Compound  Space group  Case  Theory  Remark  Result
Ti2AlC MAX phase  P63/mmc  Hf substituting for Ti, 1 in 16  optB86b-vdW  -  density of states within about 0.4 eV of the Fermi energy 0.402 states/eV per atom
titanium aluminum germanide (Ti8Al7Ge)  Immm  two solute atoms near each other  r2SCAN+SOC  -  density of states within about 0.4 eV of the Fermi energy 0.741 states/eV per atom
Ba2CuPoO6  Fm-3m  -  PBEsol  -  density of states within about 0.4 eV of the Fermi energy 0.280 states/eV per atom
scandium selenide (Sc5Se4)  I4/m  neutral vacancy on the scandium sublattice (5-fold site), 27-atom supercell  HISS  -  density of states within about 0.4 eV of the Fermi energy 0.603 states/eV per atom
niobium chromium nitride (Nb3Cr5N4)  P4mm  -  PBEsol  doubtful  density of states within about 0.4 eV of the Fermi energy 0.431 states/eV per atom; spin polarization ratio near the Fermi energy 5.42 %; maximum spin magnetic moment on a single atom 1.954 μ_B
barium silver gold antimonide (Ba2AgAuSb2)  P-6m2  antimony-site silicon (next to 3 Ag), on 1 of 8 sublattice sites  rVV10  -  density of states within about 0.4 eV of the Fermi energy 0.253 states/eV per atom
PdAu2In intermetallic  I-4m2  neutral vacancy on the gold sublattice (site 2 of 2), 32-atom supercell  optB88-vdW  -  density of states within about 0.4 eV of the Fermi energy 0.355 states/eV per atom
Sr2In2Al  C2/m  neutral Sr interstitial, 30-atom cell  HSE06  -  density of states within about 0.4 eV of the Fermi energy 0.310 states/eV per atom
TiRhCu4 intermetallic  F-43m  titanium-site scandium, on 1 of 4 sublattice sites  optB88-vdW  -  density of states within about 0.4 eV of the Fermi energy 0.644 states/eV per atom
Co3Ni4Cu  P4mm  Pt substituting for Ni (next to 4 Cu and 8 Ni), 25% Pt  r2SCAN-L  -  density of states within about 0.4 eV of the Fermi energy 1.107 states/eV per atom; spin polarization ratio near the Fermi energy -64.84 %; cell spin magnetic moment 7.42 μ_B; maximum spin magnetic moment on a single atom 1.810 μ_B
lanthanum platinum silver germanide (La2Pt3AgGe4)  C222  -  HSE06  -  density of states within about 0.4 eV of the Fermi energy 0.353 states/eV per atom
PtAl3 intermetallic  Cmcm  neutral vacancy on the aluminum sublattice (3-fold site), 32-atom supercell  MS-B86bl  -  density of states within about 0.4 eV of the Fermi energy 0.321 states/eV per atom
barium gold nitride (Ba8AuN2)  C2/m  barium-site strontium (6-fold site), Sr doping level: 12.5%  PBEsol  -  density of states within about 0.4 eV of the Fermi energy 0.882 states/eV per atom
CoRh15Al16 intermetallic  Fm-3m  -  PBEsol  -  density of states within about 0.4 eV of the Fermi energy 0.341 states/eV per atom
Zr6N2O  Pnnm  -  HISS  -  density of states within about 0.4 eV of the Fermi energy 0.462 states/eV per atom
yttrium rhodium platinum silicide (YRhPtSi2)  I-4m2  neutral silicon on the rhodium site, 25-atom supercell  r2SCAN+SOC  -  density of states within about 0.4 eV of the Fermi energy 0.433 states/eV per atom
barium strontium ruthenium oxide (BaSrRu2O6)  Imm2  -  OFR2  -  density of states within about 0.4 eV of the Fermi energy 0.428 states/eV per atom; spin polarization ratio near the Fermi energy -27.16 %; maximum spin magnetic moment on a single atom 1.318 μ_B
Ge3SiC  Cm  P substituting for C (next to 3 Ge and 1 Si), 1 in 6  LDA  -  density of states within about 0.4 eV of the Fermi energy 0.127 states/eV per atom
φ-AgIn2  -  indium-site vanadium, on 1 of 16 sublattice sites  HSE06  -  density of states within about 0.4 eV of the Fermi energy 0.363 states/eV per atom; spin polarization ratio near the Fermi energy 5.11 %; cell spin magnetic moment 3.302 μ_B; maximum spin magnetic moment on a single atom 3.076 μ_B
WAl5 intermetallic  P6_322  aluminum-site mercury (site 1 of 3), on 1 of 30 sublattice sites  MS2  -  density of states within about 0.4 eV of the Fermi energy 0.203 states/eV per atom
TiMo5Al2 intermetallic  P-4m2  aluminum-site zinc, Zn doping level: 25%  r2SCAN+SOC  -  density of states within about 0.4 eV of the Fermi energy 0.716 states/eV per atom
TiMo6Al  C2/m  neutral C interstitial, 24-atom cell  HSE06  -  density of states within about 0.4 eV of the Fermi energy 0.493 states/eV per atom
NbV2Ga2 intermetallic  P4/mbm  vanadium-site titanium, on 1 of 12 sublattice sites  r2SCAN  -  density of states within about 0.4 eV of the Fermi energy 0.557 states/eV per atom
V2CuAl intermetallic  P4/mmm  -  vdW-DF2  -  density of states within about 0.4 eV of the Fermi energy 0.866 states/eV per atom